DFT results

According to BEEF-vdW, on RPBE's structures, the (100) surface of TaPt3 [P21/m] has an energy of adsorption E_ad of oxygen at the BEEF-vdW level of -0.79 eV. According to BEEF-vdW, on RPBE's structures, the (105) surface of YAl2 [I41/amd] (slab: large) has an energy of adsorption E_ad of oxygen at the BEEF-vdW level of -2.66 eV. According to BEEF-vdW, on RPBE's structures, intermetallic NbMo(010) [Cmmm] has an energy of adsorption E_ad of oxygen at the BEEF-vdW level of -2.09 eV, an energy of adsorption E_ad of nitrogen at the BEEF-vdW level of -1.72 eV and an E_ads(N) − E_ads(O) (BEEF-vdW) of 0.37 eV. At the BEEF-vdW, on RPBE's structures level, the (11-23) facet of Ti3N2 (titanium nitride) [R-3c] shows an energy of adsorption E_ad of oxygen at the BEEF-vdW level of -2.84 eV. According to BEEF-vdW, on RPBE's structures, Sc5Sb2Te2(100) [Cmce] has an energy of adsorption E_ad of oxygen at the BEEF-vdW level of -3.35 eV. At the BEEF-vdW, on RPBE's structures level, intermetallic TiMnPt2(111) [P4/mmm] shows an energy of adsorption E_ad of oxygen at the BEEF-vdW level of -1.09 eV, an energy of adsorption E_ad of nitrogen at the BEEF-vdW level of -0.50 eV and an E_ads(N) − E_ads(O) (BEEF-vdW) of 0.59 eV. At the BEEF-vdW, on RPBE's structures level, the (110) surface of Fe2CrAl [Fm-3m] shows an energy of adsorption E_ad of oxygen at the BEEF-vdW level of -1.29 eV, an energy of adsorption E_ad of carbon at the BEEF-vdW level of 1.14 eV and an E_ads(C) − E_ads(O) (BEEF-vdW) of 2.44 eV. At the BEEF-vdW, on RPBE's structures level, the (210) facet of ErPdP (erbium palladium phosphide) [Pnma] shows an energy of adsorption E_ad of oxygen at the BEEF-vdW level of -0.68 eV, an OOH adsorption energy (BEEF-vdW) of 2.27 eV and a ΔE_O* − ΔE_OOH* (BEEF-vdW) of -2.95 eV. At the BEEF-vdW, on RPBE's structures level, the (0001) surface of MnCo3Ge2 [P-3m1] shows an energy of adsorption E_ad of oxygen at the BEEF-vdW level of 0.75 eV. According to BEEF-vdW, on RPBE's structures, intermetallic Mg3Zr5(001) [Pmm2] has an energy of adsorption E_ad of oxygen at the BEEF-vdW level of -2.77 eV. At the BEEF-vdW, on RPBE's structures level, intermetallic Fe2CoAl(112) [Immm] shows an energy of adsorption E_ad of oxygen at the BEEF-vdW level of -0.80 eV, an energy of adsorption E_ad of carbon at the BEEF-vdW level of 1.44 eV and an E_ads(C) − E_ads(O) (BEEF-vdW) of 2.24 eV. According to BEEF-vdW, on RPBE's structures, the (001) surface of Pd7Se4 [P21212] has an energy of adsorption E_ad of oxygen at the BEEF-vdW level of 1.51 eV, an OOH adsorption energy (BEEF-vdW) of 3.90 eV and a ΔE_O* − ΔE_OOH* (BEEF-vdW) of -2.39 eV.